compound & symmetry & theory & reflectance (450 nm) [%] & reflectance (550 nm) [%] & reflectance (633 nm) [%] & reflectance (650 nm) [%] \\
\hline
SrRhIrSn₂ & P4/nmm, #129 & DFT (r2SCAN) & 50 & 54 & 59 & 61 \\
VZn2In & P4/mmm & DFT (r2SCAN) & 49 & 52 & 52 & 52 \\